First-principles data

When a tetragonal P4mm PbTiO$_{3}$(001) ferroelectric capacitor with Cu(001) electrodes under short-circuit boundary conditions (17 cation planes thick, ending in PbO, fcc Cu strained to fit the film, abrupt single-domain model) is calculated with r²SCAN+rVV10 (remark: not checked against measurements; the electrode is strained by up to 8.7%; a band edge is near the Fermi level in r2SCAN+rVV10, so carriers may spill into the film), the OOP polarization at E = 0 for the atomic configuration at the center of the film is 77.3 μC/cm² and the D at the film center is 75.4 μC/cm².

When complex formation in aqueous solution according to [Cu(H$_{2}$O)$_{4}$]⁺ + C$_{3}$H$_{4}$N$_{2}$ ⇄ [Cu(C$_{3}$H$_{4}$N$_{2}$)(H$_{2}$O)$_{2}$]⁺ + 2 H$_{2}$O (ligand, in any protonation state: imidazole) is calculated with ωB97M-V/C-PCM//B3LYP-D4 with no outer waters (remark: the same calculation in ωB97M-V/SMD missed its lab check), the lg K for complex formation at 25 °C is 6.9.

When the reaction HfCl* + 3 F* → Hf vacancy + HfF3Cl(g) at a top Hf atom (originally bonded to already come out onto the surface, 6.3 Å from its site, and has 6 F) on m-HfO$_{2}$($\bar{1}$11) fluorinated to 18.3 F per nm² (for a reconstructed variant of the surface, lateral cell area 1.31 nm²) is calculated with ωB97M-V//r²SCAN+rVV10 (remark: not checked against measurements; the surface has many rebuilt forms, and lower ones may exist; the surface is metastable, as it has a lower form), the E$_{des}$ of the etch product is 2.92 eV.

We ran HSE06 on r²SCAN geometries on an O atom (bonded to 2 In and 2 Zn; 3.85 Å from the defect) at interstitial H (charge -1; as a hydroxyl; nearest metals Ga at 2.4 Å, In at 2.4 Å, In at 2.7 Å, Ga at 2.9 Å and In at 2.9 Å) in amorphous In-Ga-Zn oxide (In:Ga:Zn = 5:1:3) (remark: such values missed their lab check; a learned potential made the glass; the structure isn't a minimum in HSE06; metals trap two of the electrons, and in HSE06 such forms are almost never as stable as charge +1; includes a lasting rearrangement of the glass) and found that its C_Q (e²qQ/h) of ¹⁷O is 1.90 MHz.

We ran scalar-relativistic r²SCAN on the Mn–Cs pair (neutral atoms, isolated) (minimum-energy electronic state among those found) and found that its HOMO eigenvalue at an interatomic distance of 1.3 Å is -3.83 eV, its HOMO eigenvalue at an interatomic distance of 1.4 Å is -3.31 eV, its HOMO eigenvalue at an interatomic distance of 1.5 Å is -3.65 eV, its HOMO eigenvalue at an interatomic distance of 1.6 Å is -3.43 eV, its HOMO eigenvalue at an interatomic distance of 1.8 Å is -3.00 eV and its HOMO eigenvalue at an interatomic distance of 2 Å is -3.02 eV.

We ran r2SCAN on an O atom (bonded to 1 In and 3 Zn; 2.64 Å from the defect) at an O vacancy (charge 0; the missing O was bonded to 1 Ga and 3 Zn; nearest metals Zn at 1.4 Å, Zn at 1.6 Å, Zn at 2.0 Å, Ga at 2.5 Å and Zn at 2.9 Å) in amorphous 1:3:6 indium-gallium-zinc oxide (remark: such values missed their lab check; a learned potential made the glass; the sign means little, as η is near 1) and found that its C_Q (e²qQ/h) of ¹⁷O is -1.17 MHz and its quadrupole asymmetry parameter η is 0.91.

When the Al-rich antiphase boundary on (1 0 1) with displacement vector 1/2[1 -1 0] in L12 Al3Li is calculated with RPBE (remark: not checked against measurements), the specific energy of the antiphase boundary, referenced to an elemental aluminum reservoir is 0.114 J/m2.

When an O atom (bonded to 1 In and 3 Zn; 3.07 Å from the defect) at an O vacancy holding two H (charge 0; as two H on metals; the missing O was bonded to 2 In and 1 Zn; nearest metals In at 2.0 Å, Zn at 2.1 Å, In at 2.1 Å, Zn at 3.6 Å and Zn at 3.6 Å) in low-density a-InGaZnO$_{4}$ model with ρ = 5.53 g·cm⁻³ is calculated with HSE06 on r²SCAN geometries (remark: such values missed their lab check; a learned potential made the glass; the sign means little, as η is near 1), the C_Q (e²qQ/h) of ¹⁷O is -3.27 MHz.